## free-standing (100) slab of tetragonal (P42/nmc) ZrO2 with 8 cation layers, indexed on a 3.6 × 3.6 × 5.2 Å cell, with 3 NH3 taken up on each face per 37 Å² cell
r2SCAN+rVV10 results
remark: not checked against measurements
surface energy (mean of both faces, relative to the crystal and free NH3 at 0 K): 0.39 J/m2
energy relative to the bulk monoclinic (P21/c) phase and free NH3 at 0 K: 173.9 meV per cation
energy of the crystal that it was cut from relative to the bulk monoclinic (P21/c) phase: 60.9 meV per cation

## (103) Pt2 Si1 surface in I4/mmm, outer planes as cut: Pt/Pt/Si/Pt at depths of 0.0/0.9/1.3/1.8 Å, axes: 4.0 × 4.0 × 6.0 Å
RPBE//rev-vdW-DF2 results
remark: not checked against measurements
surface energy (at mid-range chemical potentials): 1.46 J/m2

## a free-standing (110) film of 8 cation layers cut from polar orthorhombic (Pca21) HfO2, polar axis c, at -1.5% biaxial strain, bare
r2SCAN on r2SCAN+rVV10 geometries results
remark: not checked against measurements
surface energy (mean of both faces, relative to the equally strained crystal): 1.91 J/m2
energy relative to the bulk monoclinic (P21/c) phase without strain: 618.9 meV per cation
energy of the equally strained crystal that it was cut from relative to the bulk monoclinic (P21/c) phase without strain: 91.7 meV per cation
magnitude of the difference between its faces' vacuum levels: 0.01 eV

## (110) Mo5 Si3 surface in I4/mcm, outer planes as cut: Mo2/Si/Mo2/Mo2Si2 at depths of 0.0/0.1/1.0/2.4 Å, axes: 9.7 × 9.7 × 4.9 Å
optB88-vdW//rev-vdW-DF2 results
remark: not checked against measurements
surface energy (at mid-range chemical potentials): 2.85 J/m2

## a free-standing (001) film of 6 cation layers cut from polar orthorhombic (Pca21) Hf0.5Zr0.5O2, polar axis c, Hf and Zr in alternate planes, with 1 × (F⁻ added on the positive face and O replaced by F on the negative face) per 26 Å² cell
r2SCAN on r2SCAN+rVV10 geometries results
remark: not checked against measurements
surface energy (mean of both faces, relative to the crystal and free HF and H2O at 0 K): 1.06 J/m2
energy relative to the bulk monoclinic (P21/c) phase and free HF and H2O at 0 K: 346.3 meV per cation
energy of the crystal that it was cut from relative to the bulk monoclinic (P21/c) phase: 55.3 meV per cation
vacuum level at the polarization's positive face minus that at its negative face: -0.94 eV

## a free-standing (110) film of 4 cation layers cut from rutile (P42/mnm) TiO2, at +2% biaxial strain, bare
r2SCAN on r2SCAN+rVV10 geometries results
remark: not checked against measurements
surface energy (mean of both faces, relative to the equally strained crystal): 0.62 J/m2
magnitude of the difference between its faces' vacuum levels: 0.00 eV

## free-standing (100) nanosheet of β-Ga2O3 (C2/m) containing 6 layers of cations, indexed on a 12.2 × 3.0 × 5.8 Å cell, 2×1 cell, with 1 × (O replaced by 2 Cl) on each face per 35 Å² cell
r2SCAN on r2SCAN+rVV10 geometries results
remark: not checked against measurements
surface energy (mean of both faces, relative to the crystal and free HCl and H2O at 0 K): 0.49 J/m2
energy relative to the bulk β (C2/m) phase and free HCl and H2O at 0 K: 89.4 meV per cation
energy change from the bare film (per O replaced by 2 Cl, taking up HCl and giving off H2O, negative if favorable): -0.413 eV
magnitude of the difference between its faces' vacuum levels: 0.00 eV

## 5-cation-layer free-standing (100) slab of NaCl-type GaN (Fm-3m), bare
r2SCAN on r2SCAN+rVV10 geometries results
remark: not checked against measurements
surface energy (mean of both faces): 1.09 J/m2
energy relative to the bulk wurtzite (P63mc) phase: 1171.9 meV per cation
energy of the crystal that it was cut from relative to the bulk wurtzite (P63mc) phase: 929.5 meV per cation
magnitude of the difference between its faces' vacuum levels: 0.01 eV

## unsupported (101) slab of rutile SnO2 (space group P42/mnm) containing 10 cation layers, bare
one-shot HSE06 on r2SCAN+rVV10 orbitals and geometries results
remark: not checked against measurements
surface energy (mean of both faces): 1.64 J/m2
energy relative to the bulk rutile (P42/mnm) phase: 277.6 meV per cation

## (10-13) Si2 V1 surface in P6222, outer planes as cut: V/Si2/Si/V2 at depths of 0.0/0.3/0.6/0.9 Å
r2SCAN+rVV10//rev-vdW-DF2 results
remark: not checked against measurements
surface energy (at mid-range chemical potentials): 2.84 J/m2

## (110) Rh2 Si1 surface in Pnma, outer planes as cut: Si/Rh/Rh/Rh at depths of 0.0/0.2/0.6/0.8 Å, axes: 5.5 × 3.9 × 7.4 Å
r2SCAN+rVV10//rev-vdW-DF2 results
remark: not checked against measurements
surface energy: 2.57 J/m2

## a free-standing (01-12) film of 8 cation layers cut from α (corundum, R-3c) Al2O3, indexed on a 4.8 × 4.8 × 13.0 Å cell, with 1 × (O replaced by NH) on each face per 24 Å² cell
r2SCAN+rVV10 results
remark: not checked against measurements
surface energy (mean of both faces, relative to the crystal and free NH3 and H2O at 0 K): 2.98 J/m2
energy relative to the bulk α (corundum, R-3c) phase and free NH3 and H2O at 0 K: 564.9 meV per cation
energy change from the bare film (per O replaced by NH, taking up NH3 and giving off H2O, negative if favorable): 1.201 eV

## CuAl2 in I4/mcm, (110) surface, outer planes as cut: Al2/Al/Cu2/Al at depths of 0.0/1.4/2.1/2.9 Å, axes: 6.0 × 6.0 × 4.9 Å
optB88-vdW//rev-vdW-DF2 results
remark: not checked against measurements
surface energy (at mid-range chemical potentials): 1.05 J/m2

## Mo in Im-3m, (701) surface, unreconstructed, vicinal to (100)
GGA-PBEsol results
remark: not checked against measurements
surface energy: 3.58 J/m2
experiment: Mo (Im-3m): mean surface energy 1.96 J/m² (at melting point)